DFT results

The Co_Ga defect in InGaZnO₄ (space group P2/m) (ordered cation distribution, stable (not metastable) configuration for each charge state) was studied in HSE06 hybrid DFT (remark: the spin is unsure; not checked against measurements), where its relaxation volume for q = +1, EF at the VBM equals -0.6 Å³ and its relaxation volume ΔV_rel of the +1 charge state, Fermi energy at the conduction band edge equals 3.1 Å³.